First-principles data

| compound | theory | cell volume per atom [Å³/atom] |
|---|---|---|
| Ti2NCl2 MXene | rev-vdW-DF2 | 15.1 |